Formula, Symmetry, Case, Functional, Remark, Result
Ti2N, P42/mnm, migration of the Ge interstitial, r²SCAN, -, magnetic moment of Ge (in the lowest state) 0.0 μB; relaxation volume (in the lowest state) 21.4 Å³; shortest Ge-Ti distance (in the lowest state) 2.29 Å
the gas-phase dissociative electron attachment e⁻ + VBr3 → VBr2⁻ + Br, -, -, r²SCAN-D4//ωB97X-D3(BJ), not checked against measurements, thermochemical threshold energy at 0 K 1.40 eV
"Si(100)-(2×1), with one F on each dimer atom", -, "etch step F2(g) → F (on a further Si) + F (on the site's neighbour Si and the site's own Sn), with the surface's Si-Sn (the named bond) parted (the first reaction of F2 near the Sn-Si back bond of (*Si)2SnF2; once the site has reacted with 1 F2; Sn in place of the reacting Si atom), 1.18 nm² cell", transition-state theory on RPBE//r²SCAN+rVV10, r2SCAN+rVV10 missed its lab check on barriers; another bond may react more easily; the saddle may be that of another motion, "log10 of the rate of crossing the barrier in s⁻¹ (from the gas at 1 Torr, per free site, 25 °C) -1.9; log10 of the rate of crossing the barrier in s⁻¹ (from the gas at 1 Torr, per free site, 250 °C) 0.4; log10 of the rate of crossing the barrier in s⁻¹ (from the gas at 1 Torr, per free site, 600 °C) 1.8"
single Ca atom on freestanding pristine monolayer 1T-HfSe2, -, -, HSE06+rVV10 on r²SCAN+rVV10 geometries, the same calculation in r2SCAN+rVV10 missed its lab check; may not be converged, "binding energy (at its deepest site, against the free atom, positive if bound) 3.09 eV; energy relative to the free atom (at the transition state for passing through) 1.39 eV"
amorphous InGaZnO4, -, "Zn atom (bonded to 4 O; 3.95 Å from the defect) at interstitial H (charge +1; as a hydroxyl; nearest metals Ga at 2.4 Å, Ga at 2.5 Å, In at 2.5 Å, In at 2.6 Å and Zn at 3.3 Å)", LAK on r²SCAN geometries, such values missed their lab check; a learned potential made the glass, quadrupole coupling C_Q of ⁶⁷Zn -13.0 MHz
wurtzite CoO(0001) with 5.7 bridging OH per nm² (a model of native cobalt oxide), -, "reaction [C5H7O2]* + MoCl5 → Cl* + [C5H7O2]MoCl4* at a full inhibitor layer of acetylacetone (enol) (bound by Hacac + OH* → C5H7O2* + H2O; 2.8 per nm²), supercell area 1.40 nm², p_gas = 10 Pa", transition-state theory on HSE06-D3(BJ)//r²SCAN+rVV10, "not checked against measurements; from a constrained structure, not a true saddle; its electronic state is in doubt; with estimated vibrations", log10 of the rate constant of the reaction from the adsorbed state in s⁻¹ (400 °C) -17.0
fluorite CaF2, -, "H interstitial (H_i), minimum-energy configuration at every charge state", r²SCAN, not checked against measurements, "relaxation volume (charge +1, Fermi level at the valence band top) 6.4 Å³; relaxation volume (charge +1, Fermi level at the conduction band bottom) 17.2 Å³; slope of the formation energy with tensile biaxial strain in the (001) plane (charge +1, Fermi level at the valence band top, minimum over orientations) -90 meV/%; slope of the formation energy with tensile biaxial strain in the (001) plane (charge +1, Fermi level at the valence band top, maximum over orientations) -32 meV/%; slope of the formation energy with tensile strain under uniaxial stress along [110] (charge +1, Fermi level at the valence band top, minimum over orientations) -65 meV/%; slope of the formation energy with tensile strain under uniaxial stress along [110] (charge +1, Fermi level at the valence band top, maximum over orientations) 17 meV/%"
amorphous In-Ga-Zn oxide (In:Ga:Zn = 5:1:6), -, "Zn atom (bonded to 5 O at 1.98 to 2.25 Å), defect-free, quenched sample 1", r²SCAN, "such values missed their lab check; a learned potential made the glass; the sign means little, as η is near 1", quadrupole coupling C_Q of ⁶⁷Zn 13.0 MHz; field-gradient asymmetry η 0.93
Dy-doped wurtzite GaN with Dy on 33.3% of cation sites, -, "zero stress, single Ga32Dy16N48 SQS, homogeneous polarization switching via the nonpolar h-BN-like phase", DFT-LDA, the same calculation in r2SCAN+rVV10 missed its lab check; real films switch at far lower fields, intrinsic coercive field from the path's steepest slope (forward) 22.4 MV/cm; intrinsic coercive field from the path's steepest slope (backward) 22.8 MV/cm
"thermal ALD of MoSi2 on Si-terminated tetragonal MoSi2(112) from Mo(C6H6)2, then SiH4", -, "doses: 10 Pa for 2 s then 100 Pa for 10 s, with 5 s purges", a mean-field microkinetic model on rev-vdW-DF2 (worse than guessing on published processes), "this model missed its lab check; the model has no sink for the precursor's carbon, so any that stays limits growth; saturation is unsure, as dense layers rebuild the surface; rests on which adsorbates are assumed to crowd each other; the precursor may go on decomposing, so the real window may end far lower; the film may be impure", lowest temperature of the ALD window (scanned from 50 to 400 °C) 375 °C
HfRhSi, Pnma, "r²SCAN geometry, b < a < c setting", HSE, -, mean Fermi velocity 3.48 ×10⁵ m/s
amorphous oxide with a metal composition of In:Ga:Zn = 4:2:3, -, "Ga atom (bonded to 4 O; 2.90 Å from the defect) at an O vacancy (charge +2; the missing O was bonded to 1 In, 1 Ga and 2 Zn; nearest metals Zn at 2.3 Å, Zn at 2.3 Å, Ga at 2.9 Å, Ga at 3.2 Å and In at 3.7 Å)", HSE06 on r²SCAN geometries, such values missed their lab check; a learned potential made the glass; includes a lasting rearrangement of the glass, quadrupole coupling C_Q of ⁷¹Ga 12.2 MHz
monoclinic HfO2, -, "substitutional vanadium impurity at the Hf site, total spin moment of 1 μB in the 0 charge state and 2 μB in the -1 charge state", r²SCAN + one-dimensional multiphonon theory with HSE06 coupling, "the host also self-traps holes; from an extrapolated curve; other routes probably dominate; such values missed their lab check badly, and real capture can be far faster", direct multiphonon capture cross-section at 300 K (hole capture at charge -1) 3e-17 cm²
amorphous SiO2 with 1.4 free OH per nm², -, "etch step (*O)3SiF + HF(g) + H2O(g) → (*O)2SiF2 + *OH + H2O(g) (HF breaking the Si-O back bond, with H2O as the proton's relay), at the Si that starts bonded to F at 1.58, O at 1.62, O at 1.64 and O at 1.66 Å, whose 1.66 Å bond breaks, 1.45 nm² cell", rev-vdW-DF2//r²SCAN+rVV10, "not checked against measurements; one patch of a glass that a learned potential made; one site of one small amorphous model; the surface is metastable, as it has a lower form", "reaction energy (from the separated reactants to the separated products, at the best site found) -1.69 eV; reaction energy (from the separated reactants to the adsorbed products, before desorption) -2.12 eV"
amorphous Si3N4 with 4.3 NH2 and 4.3 NH per nm², -, "reaction NH2* + AcOH → OAc* + NH3 (AcOH = acetic acid), 1.16 nm² cell", ωB97M-V//r²SCAN+rVV10, not checked against measurements; its edge-sharing tetrahedra may be unusually reactive; one patch of a glass that a learned potential made; the slab has a lower form, reaction energy (from the separated reactants to the adsorbed products) -1.02 eV; reaction energy (from the separated reactants to the separated products) -0.69 eV; desorption energy of the gaseous product 0.34 eV
SiGe (F-43m) with B on 6.25% of the Si sites (1.5×10²¹ cm⁻³), -, "ordered alloy, periodic array of neutral dopants, at the undoped r2SCAN lattice, no spin-orbit coupling", LAK on r²SCAN geometries, not checked against measurements, shift of the valence band edge on doping (aligned at the host's cores) 0.141 eV; spectral weight kept by the valence band edge 99 %; share of the valence band edge on B 3.5 %; shift of the conduction band edge on doping (aligned at the host's cores) 0.121 eV; spectral weight kept by the conduction band edge 99 %; share of the conduction band edge on B 1.4 %
Al(CH3)2Cp adsorbed on Al/Ni-terminated NiAl(110), -, -, rev-vdW-DF2, -, shortest bond from adsorbate Al to surface Ni 2.62 Å; shortest bond from adsorbate Al to surface Al 2.72 Å; shortest bond from adsorbate C to surface Ni 2.09 Å; shortest bond from adsorbate C to surface Al 2.18 Å; longest Al-C bond length within the adsorbate 2.35 Å; longest C-C bond length within the adsorbate 1.50 Å
CH3C(CH2)(CH3)NH2* → CH3C(CH2)CH3* + NH2* on N/Ti-terminated TiN(100), -, -, r²SCAN+rVV10//rev-vdW-DF2, the same calculation in rev-vdW-DF2 missed its lab check, activation barrier from the adsorbed reactant 0.94 eV
YPt2Sn, P63/mmc, r2SCAN-relaxed structure, HSE06 + Boltzmann transport with a constant mean free path, not checked against measurements, "transverse orbital magnetoresistance Δρ/ρ (averaged over three axes, with field times mean free path at 100 T nm) 1.3 %; transverse orbital magnetoresistance Δρ/ρ (averaged over three axes, with field times mean free path at 1000 T nm) 34 %; longitudinal orbital magnetoresistance Δρ/ρ (averaged over three axes, with field times mean free path at 100 T nm) 0.95 %; longitudinal orbital magnetoresistance Δρ/ρ (averaged over three axes, with field times mean free path at 1000 T nm) 25 %"
gaseous SnBr3I⁻, -, "doublet, anion of: tribromoiodotin", ωB97X-D3(BJ), -, zero-point energy 0.064 eV; lowest harmonic wavenumber 23 cm-1; highest harmonic wavenumber 233 cm-1
gaseous ReF, -, name: rhenium monofluoride, CCSD(T)//ωB97X-D3(BJ), "not checked against measurements; includes a large, rough spin-orbit shift; a ground state's spin is unsure", vertical ionization energy 8.25 eV; adiabatic ionization energy 8.24 eV; vertical electron affinity 1.03 eV; adiabatic electron affinity 1.32 eV
isolated neutral Ba–Ir atom pair, -, "energies in the center-of-mass system, collision at zero impact parameter, lowest state found", scalar-relativistic CCSD(T), "not checked against measurements; less sure, as one determinant describes the pair poorly", distance of closest approach (at 1000 eV) 0.772 Å; distance of closest approach (at 3000 eV) 0.569 Å
sapphire (Al2O3), -, "substitutional Mg impurity at the Al site (MgAl), charge state -1, free-carrier scattering neglected, defect concentration 1 × 10²⁰ cm⁻³, directionally averaged", PBEsol (partly with r²SCAN force constants) + T-matrix and Boltzmann transport, the same calculation in r2SCAN missed its lab check on dopants that give free carriers; the defect's scattering is probably a little low, lattice thermal conductivity at 200 K 66.4 W/(m K); lattice thermal conductivity at 400 K 24.4 W/(m K); lattice thermal conductivity at 600 K 15.5 W/(m K)
aqueous wet-etch step in which water breaks the Ge-H bond of the germanium model cluster GeH(GeH3)2-H, -, "no further explicit waters, etchant at 1 mol/L, direct path with no adduct", DLPNO-CCSD(T)/CBS//B3LYP-D4 plus ωB97M-V/SMD solvation, this method missed its lab check; the change with temperature is unreliable; ωB97M-V's barriers for Ge and SiGe are far above those from measured etch rates, "log10 of the Eyring rate per bond in s⁻¹ (80 °C, in pure water) -21.9; log10 of the Eyring rate per bond in s⁻¹ (160 °C, in pure water) -16.2"
gaseous IrCl2Br2, -, name: dibromodichloroiridium, ωB97M-V without VV10//ωB97X-D3(BJ), a ground state's spin is unsure, dipole moment 0.10 D
a shorted capacitor of polar (Pca21) Hf0.5Zr0.5O2 (111) between Ru(0001) electrodes, -, "10 cation planes thick, ordered alloy, hcp Ru strained to fit the film, abrupt single-domain model, polarization counted from cubic fluorite", TASK on r²SCAN+rVV10 geometries, the same calculation in r2SCAN+rVV10 missed its lab check; includes any change in the interface's bonding, change in the electron barrier on polarization switching (pointing away from the electrode minus toward it) -0.25 eV
"PtSi(011) surface step from NH3* + Cl* to NH2* + HCl* (terminating layer Si, crystal axes b < a < c)", -, -, r²SCAN+rVV10//rev-vdW-DF2, the same calculation in rev-vdW-DF2 missed its lab check, activation barrier from the separately adsorbed reactants 1.55 eV
adsorbed HfCl4 on the Si0.5Ge0.5(100)-2×1 surface with singly H-terminated dimers (one H per dimer atom), -, "molecular adsorbate, areal density 0.82 nm⁻²", ωB97M-V//r²SCAN+rVV10, not checked against measurements; one random arrangement of the alloy, adsorption energy (negative if bound) -0.63 eV
pristine Ru(0001), -, "bis(cyclopentadienyl)dimethylhafnium adsorbed on a full inhibitor layer of pyridine (bound by pyridine → pyridine*; 2.5 per nm²), supercell area 1.57 nm², p_gas = 10 Pa", transition-state theory on optB88-vdW//r²SCAN+rVV10, not checked against measurements; with estimated vibrations, "log10 of the equilibrium fractional coverage by the intact molecule, ignoring reactions (250 °C) -6.2"
an isolated pair of neutral Ba and W atoms, -, "lowest electronic state found, spin-unrestricted", scalar-relativistic Hartree-Fock, unlike r2SCAN's, net number of unpaired spins (1.8 Å apart) 4; net number of unpaired spins (2 Å apart) 4; net number of unpaired spins (2.4 Å apart) 6; net number of unpaired spins (2.6 Å apart) 6
clean AlN(10-10) surface, -, "reaction AlCl3(g) → AlCl2* + Cl* (dissociative adsorption; AlCl2 goes to the N atom and Cl to the Al atom) at two bonded surface atoms (bare Al and bare N), A = 1.23 nm² per surface cell", RPBE//r²SCAN+rVV10, not checked against measurements, adsorption energy before reaction (negative if bound) -2.86 eV; reaction energy (from the separated reactants to the product) -3.04 eV
C6H6(a) + O(a) → cyclo[CCHCHCHCHCH](a) + OH(a) step on the Mo(110) slab, -, -, harmonic transition-state theory on r²SCAN+rVV10//rev-vdW-DF2, the same calculation in rev-vdW-DF2 missed its lab check on barriers, "log10 of the forward rate constant in s⁻¹ (200 °C, per site at unit coverages) -2.6; log10 of the forward rate constant in s⁻¹ (300 °C, per site at unit coverages) 0.1; log10 of the forward rate constant in s⁻¹ (400 °C, per site at unit coverages) 2.0; log10 of the backward rate constant in s⁻¹ (300 °C, per site at unit coverages) 11.0"